First-principles data

In experiments on CdTiO3 (R-3), the formation enthalpy is -1186.6 kJ/mol, or -2.4597 eV/atom (hexagonal, 298 K). ilmenite cadmium titanium oxide (R-3, no. 148) was studied in MACE-MPA-0+D3(BJ) (machine-learned potential), where its formation energy per atom equals -2.46 eV per atom.
Ta2Ti2P3N (I4/mmm) was studied in DFT-LDA, where its formation energy per atom equals -0.91 eV per atom.
Within revPBE, hexagonal Pb3Si3N8 (P-6, no. 174) (remark: doubtful: it includes the strain energy of another functional's geometry) is found to have a formation energy per atom of 0.34 eV per atom.
Within GGA-PBEsol, monoclinic NiPdPt2Si4 (Pm, no. 6) is found to have a formation energy per atom of -0.67 eV per atom.
Within BLYP, monoclinic ScBN2 (C2/m, no. 12) (remark: doubtful: it includes the strain energy of another functional's geometry) is found to have a formation energy per atom of -1.09 eV per atom.
rhombohedral CuIr (R-3m, no. 166) was studied in PET-OMAD-S (machine-learned potential), where its formation energy per atom equals 0.08 eV per atom.
Within GGA-PBE, tetragonal ordered Mo0.5W0.5O3 (P4mm, no. 99) is found to have a formation energy per atom of -2.04 eV per atom.
Within PW91, monoclinic Ga6WZr (C2/m, no. 12) (remark: doubtful: it includes the strain energy of another functional's geometry) is found to have a formation energy per atom of -0.17 eV per atom.
CdI2-type platinum diselenide was studied in GGA-PBE (remark: doubtful: it includes the strain energy of another functional's geometry), where its formation energy per atom equals -0.36 eV per atom.
trigonal Sn2CuAu (P-3m1, no. 164) was studied in GGA-PBEsol, where its formation energy per atom equals -0.16 eV per atom.
beta-tungsten diphosphide was studied in GGA-PBE, where its formation energy per atom equals -0.40 eV per atom.
tetragonal InAu3 (I4/mmm, no. 139) was studied in revPBE (remark: doubtful: it includes the strain energy of another functional's geometry), where its formation energy per atom equals -0.07 eV per atom.
Within GGA-PBE, monoclinic Ir2SbAsS2 (P21, no. 4) (remark: doubtful: it includes the strain energy of another functional's geometry) is found to have a formation energy per atom of -0.44 eV per atom.
Within PET-OMAD-S (machine-learned potential), monoclinic ordered CdSnAs0.5P1.5 (C2, no. 5) is found to have a formation energy per atom of -0.09 eV per atom.
Within DFT-LDA, InAlO3 (R32) is found to have a formation energy per atom of -2.56 eV per atom.
Within r²SCAN, cubic ordered AgBr0.75Cl0.25 (P-43m, no. 215) is found to have a formation energy per atom of -0.53 eV per atom.
Within SevenNet-l3i5 (machine-learned potential), monoclinic ReMoS4 (C2/m, no. 12) (remark: doubtful: it includes the strain energy of another functional's geometry) is found to have a formation energy per atom of -0.61 eV per atom.
monoclinic ordered BiSbS1.5Te1.5 (Cm, no. 8) was studied in optB88-vdW, where its formation energy per atom equals -0.29 eV per atom.
tetragonal WCaPbBaO6 (I-4, no. 82) was studied in r²SCAN, where its formation energy per atom equals -2.61 eV per atom.
As measured, AlAs (zincblende, F-43m) has a formation enthalpy of -116.3 kJ/mol (300 K). WZ aluminum arsenide was studied in GGA-PBEsol, where its formation energy per atom equals -0.43 eV per atom.
Within GGA-PBE, cubic lanthanum dodecaboride (Fm-3m, no. 225) is found to have a formation energy per atom of -0.18 eV per atom.
trigonal ordered GaAs0.5Sb0.5 (P3m1, no. 156) was studied in GGA-PBEsol (remark: doubtful: it includes the strain energy of another functional's geometry), where its formation energy per atom equals -0.17 eV per atom.
triclinic ordered Sn0.5Si0.5 (P1, no. 1) was studied in GGA-PBEsol, where its formation energy per atom equals 0.20 eV per atom.
CoAgCu3 (Imm2) was studied in SevenNet-l3i5 (machine-learned potential), where its formation energy per atom equals 0.20 eV per atom.